Simulation summary

Q: What does BLYP give for tetragonal HfTa3V4 [P4/mmm, #123] (in the HfTa3Mo4 lattice)?
A: The calculated bandgap is 0.00 eV.

Task: estimate the HSE06 result for Rb5AgO2Te [P4/mmm].
Answer: calculated bandgap 2.39 eV

Q: What does HSEsol give for monoclinic Ti2WAl2 [C2/m, #12] (+1.2% (001) biaxial strain)?
A: The calculated bandgap is 0.00 eV.

Task: estimate the evGW0@r2SCAN result for tetragonal Ca5Bi2O2 [P4/mmm, #123] (+3.6% (001) biaxial strain).
Answer: calculated bandgap 2.40 eV

Q: What does BEEF-vdW give for monoclinic Cd5ZnS2Te4 [Cm, #8]?
A: The calculated bandgap is 0.56 eV.

Task: estimate the GW (G0W0@HSE06) result for orthorhombic ZrSeTe [I2_12_12_1, #24] (-0.5% strain applied along the [010] axis).
Answer: calculated bandgap 2.25 eV

Q: What does r2SCAN give for tetragonal Cu3Al3SiSe8 [P-4, #81]?
A: The calculated bandgap is 1.78 eV.

As measured, unstrained NiAl3 (Pnma) has a band gap of 0 eV (metallic, no gap).
Q: What does HSE06 give for orthorhombic NiAl3 (nickel trialuminide) [Pmmm, #47] (-0.8% (010) biaxial strain)?
A: The calculated bandgap is 0.00 eV.

Q: What does HSE06+D3(BJ) give for triclinic GeSeTe [P1, #1]?
A: The calculated bandgap is 0.67 eV.

In experiments on ZnTe (phase not stated), the band gap is 2.26 eV (300 K, direct; zincblende and wurtzite not distinguished).
Q: What does r2SCAN+D3(BJ) give for hexagonal ZnTe (zinc telluride) [P6_3/mmc, #194]?
A: The calculated bandgap is 0.00 eV.

Q: What does PBEsol give for hexagonal Hf4CdGaN2 [P-6m2, #187]?
A: The calculated bandgap is 0.00 eV.

Q: What does DSH give for rhombohedral Sc6WO12 [R-3, #148] (+1.2% (0001) biaxial strain)?
A: The calculated bandgap is 5.46 eV.